Calculated properties

perovskite SrHfO3 with 2 Nd for Sr and 1 Sr vacancy in 8 formula units, lowest arrangement found, stress-free, space group Pm, pseudocubic axes a ≤ b ≤ c | GGA-PBEsol (remark: the same calculation in PBEsol on the r2SCAN+rVV10 structure missed its lab check) | a-axis high-frequency permittivity ε_∞ 4.44 | ε_∞ (E ∥ b) 4.45 | optical permittivity ε_∞ along c 4.52
rocksalt MgO with 1 Ga_Mg and 1 Li_Mg per 16 f.u., most favorable arrangement found, cell and ions relaxed, space group I4/mmm, referred to pseudo-cubic axes a ≤ b ≤ c | DFT-LDA (remark: the same calculation in PBEsol on the r2SCAN+rVV10 structure missed its lab check) | a-axis high-frequency permittivity ε_∞ 3.19 | ε_∞ (E ∥ b) 3.19 | optical permittivity ε_∞ along c 3.19
SrO:Ba (rock salt, 4 Ba_Sr in 16 f.u.), SQS, no configurational averaging, zero stress, space group: P1, pseudocubic axes: a ≤ b ≤ c | DFT-LDA (remark: the same calculation in PBEsol on the r2SCAN+rVV10 structure missed its lab check) | a-axis high-frequency permittivity ε_∞ 4.00 | ε_∞ (E ∥ b) 4.00 | optical permittivity ε_∞ along c 4.01
perovskite BaZrO3 with 1 Ga for Zr and 1 F for O in 8 formula units, lowest arrangement found, stress-free, space group P4, pseudocubic axes a ≤ b ≤ c | PBEsol on r²SCAN+rVV10 geometries (remark: this method missed its lab check) | a-axis high-frequency permittivity ε_∞ 4.84 | ε_∞ (E ∥ b) 4.84 | optical permittivity ε_∞ along c 4.76
a (100) superlattice of anatase TiO2 and HfO2, 2 and 1 cation planes in turn, stress-free, space group Imma, the ideal anatase cell's axes | PBEsol on r²SCAN+rVV10 geometries (remark: this method missed its lab check; functionals give different space groups) | a-axis high-frequency permittivity ε_∞ 6.01 | ε_∞ (E ∥ b) 5.81 | optical permittivity ε_∞ along c 5.54
BaTiO₃ (perovskite, 8 f.u. cell, 1 Zn in place of Ti, 2 La in place of Ba), minimum-energy configuration among those sampled, fully optimized, Cm symmetry, a ≤ b ≤ c in pseudocubic notation | PBEsol on r²SCAN+rVV10 geometries (remark: this method missed its lab check) | a-axis high-frequency permittivity ε_∞ 6.10 | ε_∞ (E ∥ b) 5.88 | optical permittivity ε_∞ along c 5.88
perovskite-phase BaTiO₃ with Pb occupying 6 of the Ba sites in 8 formula units, one special quasirandom structure relaxed to zero stress, space group P4mm, pseudocubic a ≤ b ≤ c | PBEsol on r²SCAN+rVV10 geometries (remark: this method missed its lab check) | a-axis high-frequency permittivity ε_∞ 7.05 | ε_∞ (E ∥ b) 7.05 | optical permittivity ε_∞ along c 6.42
SrTiO₃ (perovskite, 8 f.u. cell, 6 Ba in place of Sr, 6 Hf in place of Ti), one fully relaxed SQS supercell, Cm symmetry, a_pc ≤ b_pc ≤ c_pc | PBEsol on r²SCAN+rVV10 geometries (remark: this method missed its lab check) | a-axis high-frequency permittivity ε_∞ 4.98 | ε_∞ (E ∥ b) 4.98 | optical permittivity ε_∞ along c 4.82
SrZrO₃ perovskite (2 Gd_Sr + 1 Sr vacancy per 8 f.u.), Pm-symmetry configuration, lowest in energy of those found, stress σ = 0, pseudocubic directions with c ≥ b ≥ a | DFT-LDA (remark: the same calculation in PBEsol on the r2SCAN+rVV10 structure missed its lab check) | a-axis high-frequency permittivity ε_∞ 4.62 | ε_∞ (E ∥ b) 4.66 | optical permittivity ε_∞ along c 4.76
coherent, periodic (110) multilayer of perovskite-phase BaTiO₃ and BaZrO₃, 3 and 1 cation planes in turn, stress-free, space group Pmm2, pseudocubic axes a ≤ b | GGA-PBEsol (remark: the same calculation in PBEsol on the r2SCAN+rVV10 structure missed its lab check) | a-axis high-frequency permittivity ε_∞ 5.88 | ε_∞ (E ∥ b) 5.88 | optical permittivity ε_∞ along c 5.27
perovskite GdScO3, (110) film at -2% biaxial strain, space group Pnma, pseudocubic axes a ≤ b | GGA-PBEsol (remark: the same calculation in PBEsol on the r2SCAN+rVV10 structure missed its lab check) | a-axis high-frequency permittivity ε_∞ 4.95 | ε_∞ (E ∥ b) 4.95 | optical permittivity ε_∞ along c 4.66
Gd/F co-substituted rutile TiO₂ (1 Ti-site Gd and 1 O-site F per 16 f.u.), lowest-energy config. found, stress = 0, SG Cm, ideal rutile axes, a ≤ b | GGA-PBEsol (remark: the same calculation in PBEsol on the r2SCAN+rVV10 structure missed its lab check; the rutile cell can't hold a distortion that may lower it) | a-axis high-frequency permittivity ε_∞ 6.60 | ε_∞ (E ∥ b) 6.67 | optical permittivity ε_∞ along c 7.79